Computed values

* AsOI → AsI + O (gas phase): PBE0-D3(BJ)//ωB97X-D3(BJ) (remark: not checked against measurements) bond dissociation energy at 0 K 4.80 eV
* gas-phase dissociation C3F8 → n-C3F7 + F, parent molecule: octafluoropropane: PBE0-D3(BJ)//ωB97X-D3(BJ) (remark: not checked against measurements) bond dissociation energy at 0 K 5.12 eV
* GaHF → GaH + F (gas phase): PBE0-D3(BJ)//ωB97X-D3(BJ) (remark: not checked against measurements) bond dissociation energy at 0 K 4.00 eV
* removal of OH from gaseous Ir(OH)2 to leave Ir(OH): B2GP-PLYP-D3(BJ)//ωB97X-D3(BJ) (remark: not checked against measurements; a ground state's spin is unsure) bond dissociation energy at 0 K 3.91 eV
* gas-phase dissociation ZrF4(NCMe) → ZrF4 + MeCN, NCMe: acetonitrile: PBE0-D3(BJ)//ωB97X-D3(BJ) (remark: not checked against measurements) bond dissociation energy at 0 K 0.73 eV
* gas-phase dissociation Mo(cod)(CO)2 → Mo(CO)2 + cod, cod: 1,5-cyclooctadiene: PBE0-D3(BJ)//ωB97X-D3(BJ) (remark: not checked against measurements; a ground state's spin is unsure) bond dissociation energy at 0 K 2.99 eV
* gas-phase dissociation Mo(O)Me → MoO + CH3: ωB97M-V//ωB97X-D3(BJ) (remark: not checked against measurements) bond dissociation energy at 0 K 2.89 eV
* gas-phase dissociation Me2O → CH2OMe + H, parent molecule: dimethyl ether: r2SCAN-D4//ωB97X-D3(BJ) (remark: not checked against measurements) bond dissociation energy at 0 K 3.86 eV